DFT results

Q: What does r2SCAN meta-GGA give for CdFe6Ge6 (space group P6/mmm, no. 191)?
A: The volume is 14.2 Å³ per atom.

Task: estimate the r2SCAN meta-GGA result for BeNiU (space group Pnma, no. 62).
Answer: energy of formation -0.09 eV per atom

Q: What does r2SCAN+U give for bismuth iron oxide (space group P63/mmc, no. 194)?
A: The density is 7.61 g/cm³.
In the lab, BiFeO3 (R3c) shows a density of 8.31 g/cm³ (polycrystal, pycnometer).

Task: estimate the r2SCAN meta-GGA result for AuScZn (space group Cmcm, no. 63).
Answer: net moment 0.00 μB per atom

Q: What does r2SCAN+rVV10 give for AuCd2Te3Tl (space group P63/mmc, no. 194)?
A: The density is 7.43 g/cm³, the energy above competing phases is 89 meV/atom, the cohesive energy is 2.63 eV/atom and the states at Fermi level is 0.08 per eV per atom.

Q: What does GGA-PBE give for N2ZnZr (space group P21/c, no. 14)?
A: The volume is 12.7 Å³ per atom.

Q: What does HSE06 hybrid DFT give for TaBO4 (space group I41/amd)?
A: The calculated least direct gap is 5.29 eV.

Task: estimate the r2SCAN meta-GGA result for F6PdSn (space group R-3, no. 148).
Answer: volume 14.1 Å³ per atom

Q: What does r2SCAN+rVV10 give for iron triiodide (space group R-3, no. 148)?
A: The density is 5.24 g/cm³ and the cohesive energy is 2.61 eV/atom.

Q: What does GGA-PBE give for Nb4CoP (space group P4/mcc)?
A: The energy of formation is -0.47 eV per atom.

Task: estimate the GGA-PBE result for CrIr3 (space group Pm-3m, no. 221) (no spin).
Answer: volume 13.8 Å³ per atom

Q: What does r2SCAN+U give for Sm4Ni4O11 (space group P-1)?
A: The density is 7.66 g/cm³ and the energy above competing phases is 61 meV/atom.